Simulation summary

Calculations on Sn2Si3GeN8 (Pm) with optB86b-vdW (remark: doubtful: it includes the strain energy of another functional's geometry) yield an alloy formation enthalpy from the Pm parent compounds SnGe₂N₄ and SnSi₂N₄ of -13.84 meV per atom. With HSE, we obtain for ordered SnSi₀.₅Ge₁.₅N₄ (#6) (remark: doubtful: it includes the strain energy of another functional's geometry) an alloy formation enthalpy from the Pm parent compounds SnGe₂N₄ and SnSi₂N₄ of 14.21 meV per atom.